Task: estimate the r2SCAN+rVV10 result for a cubic VH2 (111)/orthorhombic Ag2SeO4 (001) stack (remark: this method failed a lab check: work of separation).
Answer: work per unit area to separate the interface into two free surfaces 1.19 J/m²

Task: estimate the r2SCAN with HSE06 band edges result for a Co/BP (001) stack (remark: this method failed a lab check: a barrier's change between two contacts on one III–V crystal; this method failed a lab check: a barrier's change between two nitrides or other such compounds on Si or Ge).
Answer: Φ_Bn 1.16 eV and Φ_Bp 0.79 eV

Q: What does dielectric-dependent PBE0 give for amorphous B0.9P0.1O1.6 on 4H-SiC (remark: a learned potential made the glass)?
A: The calculated insulator band gap is 10.513 eV.

Q: What does r2SCAN+rVV10 give for P-31m Ta2N(10-10) on R-3m KYS2(10-14)?
A: The shortest interfacial contact distance is 2.32 Å and the interface dipole potential step ΔV is 1.44 eV.

Task: estimate the r2SCAN+rVV10 result for an orthorhombic Y3TaO7 (010)/tetragonal CaO2 (001) stack.
Answer: work per unit area to separate the interface into two free surfaces 0.91 J/m², shortest interfacial contact distance 2.17 Å and interface dipole potential step ΔV 0.74 eV

Task: estimate the r2SCAN+rVV10 result for a tetragonal MnPt (110)/orthorhombic Sr2PdO3 (001) stack (remark: this method failed a lab check: work of separation).
Answer: work per unit area to separate the interface into two free surfaces 1.87 J/m²

Q: What does r2SCAN+rVV10 give for an orthorhombic Nb3B4 (001)/cubic CsBr (110) stack (remark: this method failed a lab check: work of separation)?
A: The work per unit area to separate the interface into two free surfaces is 0.50 J/m².

Q: What does r2SCAN+rVV10 give for a Cu3Au (111)/rutile-type GeO2 (110) stack (remark: this method failed a lab check: a work of adhesion's change between two substrates)?
A: The reversible work per unit area to separate the interface into two free surfaces is 1.08 J/m², the work of adhesion (capped at twice the metal surface energy) is 1.08 J/m² and the equilibrium wetting angle θ_eq is 110 °.

Task: estimate the r2SCAN+rVV10 with HSE06 band edges result for monoclinic Y2Si2O7 (010) deposited on cubic ZrO2 (111).
Answer: VBO (film relative to the substrate) 0.35 eV and CBO (film relative to the substrate) 1.97 eV

Task: estimate the DFT-r2SCAN result for a-Y0.6Mg0.4O1.3 deposited on GaN (remark: a learned potential made the glass).
Answer: volumetric mass density of the gate dielectric 4.357 g/cm^3 and relative permittivity of the insulating film at optical frequencies 3.510

Task: estimate the DFT-HSE06 result for As substituting for Ge or Si at the interface between Si0.5Ge0.5 and the Ge(001) substrate (areal density 1.55 × 10¹⁴ cm⁻²) (remark: the alloy is an ordered stand-in).
Answer: segregation energy from bulk Ge -0.15 eV, E_seg (relative to bulk Si0.5Ge0.5) 0.06 eV and transfer energy from bulk Ge to bulk Si0.5Ge0.5 -0.20 eV

Task: estimate the r2SCAN with hybrid band edges result for a-Ti0.6La0.4O1.8 deposited on 4H-SiC (remark: a learned potential made the glass; this method failed a lab check: barrier for electrons).
Answer: CBO (insulator relative to the semiconductor) -0.216 eV

Q: What does r2SCAN+rVV10 give for a trigonal La2O3 (0001)/rhombohedral Sr2NI (0001) stack?
A: The work per unit area to separate the interface into two free surfaces is 0.30 J/m², the shortest interfacial contact distance is 3.45 Å and the interface dipole potential step ΔV is 0.16 eV.

Task: estimate the r2SCAN+rVV10 result for Pnnm CrB4(001) on R-3m B6O(0001).
Answer: shortest interfacial contact distance 1.72 Å and interface dipole potential step ΔV 0.02 eV

Task: estimate the r2SCAN+rVV10 result for a cubic RuSi (110)/orthorhombic ScAlN2 (010) [wurtzite (10-10)] stack.
Answer: work per unit area to separate the interface into two free surfaces 3.12 J/m², shortest interfacial contact distance 1.74 Å and interface dipole potential step ΔV 3.32 eV

Q: What does DFT-r2SCAN give for an Yb3Si5/InGaP2 (110) stack?
A: The interface energy is -0.25 J/m².

Task: estimate the DFT-r2SCAN result for Hf impurity on the Ga site at the Au(001)/β-Ga2O3(100) interface (areal density 2.83 × 10¹⁴ cm⁻²) (remark: the Fermi level reaches a band edge; a lone dopant may differ; an idealized interface; this method failed its lab check on Si and Ge).
Answer: electron Schottky barrier height shift, doped minus undoped -0.16 eV

Task: estimate the r2SCAN with HSE06 band edges result for largely disordered AlCa on an a-Al2O3 substrate, interfacial oxygen 4.5 nm⁻² (remark: a learned potential made the glass; doubtful).
Answer: Φ_Bp 5.449 eV

Task: estimate the r2SCAN with hybrid band edges result for a-Ti0.7Hf0.3O1.71N0.19 deposited on InGaP2 (remark: a learned potential made the glass; this method failed its lab check).
Answer: CBO (insulator relative to the semiconductor) 0.681 eV and VBO (semiconductor relative to the insulator) 1.821 eV

Task: estimate the r2SCAN+rVV10 result for a Nb (110)/MoSi2 (001) stack.
Answer: vertical distance across the interface 1.92 Å

Q: What does r2SCAN+rVV10 with HSE06 band edges give for trigonal SnS2 (0001) deposited on cubic Mg2Si (110)?
A: The VBO (film relative to the substrate) is -1.59 eV and the CBO (film relative to the substrate) is 0.16 eV.

Task: estimate the DFT-r2SCAN result for B_Si at the NiSi(001)/Si(001) interface (areal density 1.12 × 10¹⁴ cm⁻²) (remark: another sort of site lies lower; an idealized interface; this method failed its lab check).
Answer: electron Schottky barrier height shift, doped minus undoped 0.01 eV

Task: estimate the DFT-r2SCAN result for a Hf2Ga/c-BN (001) stack.
Answer: interface energy 3.02 J/m²

Task: estimate the r2SCAN with HSE06 band edges result for an Er3Si5/GaN (000-1) stack (remark: this method failed its lab check; 4f levels left out).
Answer: Φ_Bn 0.09 eV and Φ_Bp 3.06 eV